Computed values

BLYP run on Y2CoZn in P4/mmm (remark: doubtful: it includes the strain energy of another functional's geometry) finished: E_f = -0.29 eV per atom